Calculated properties

Ni substituting for Ru at the Σ7 (321)[-111] symmetric tilt grain boundary in CsCl-type RuAl, one solute atom per 1.00 nm² by DFT-r2SCAN (remark: not checked against measurements) => impurity segregation energy at the most favourable site with respect to a substitutional lattice site in bulk RuAl (negative = exothermic) -0.52 eV